Calculated properties

Mo2TiSe3Te3 (space group Cm) was studied in SCAN+rVV10, where its electronic density of states near the Fermi level (within about 0.4 eV) equals 0.331 states/eV per atom. Within DFT (PBEsol), a W_{Pu} center in B1 PuSb (12.5% W-doped) is found to have an electronic density of states near the Fermi level (within about 0.4 eV) of 3.238 states/eV per atom, a near-EF spin polarization of 88.96 %, a total magnetic moment per cell of 36.93 μ_B and a maximum site-projected spin moment of 5.182 μ_B. Within HSE06 hybrid DFT, Cl substituting for O (next to 1 Ir and 1 W) in NbWIrO9 (space group P3) (1 in 27) (remark: doubtful: the cell isn't fully relaxed) is found to have an electronic density of states near the Fermi level (within about 0.4 eV) of 0.104 states/eV per atom. Within TM, a S_{O} center in LaRu4Cu3O12 (space group Im-3, no. 204) (1 of 24 replaced) is found to have an electronic density of states near the Fermi level (within about 0.4 eV) of 0.756 states/eV per atom. A Tl_{Al} center in SrNiAl2 (space group Cmcm, no. 63) (1 of 16 replaced) was studied in r2SCAN+rVV10, where its electronic density of states near the Fermi level (within about 0.4 eV) equals 0.481 states/eV per atom. Within HSE06 hybrid DFT, a Ta_{Mo} center in Ti6MoFe (space group I4/mmm, no. 139) (1 of 4 replaced) is found to have an electronic density of states near the Fermi level (within about 0.4 eV) of 0.948 states/eV per atom. La6Bi3SbTe2 (space group C2/m, no. 12) was studied in r2SCAN+D3(BJ), where its electronic density of states near the Fermi level (within about 0.4 eV) equals 0.399 states/eV per atom. Within r2SCAN meta-GGA, a neutral Vac_{B} center in Hf2Co6B (space group P4/mmm, no. 123) (36-site supercell) is found to have an electronic density of states near the Fermi level (within about 0.4 eV) of 0.525 states/eV per atom, a near-EF spin polarization of -75.58 %, a total magnetic moment per cell of 14.51 μ_B and a maximum site-projected spin moment of 1.595 μ_B.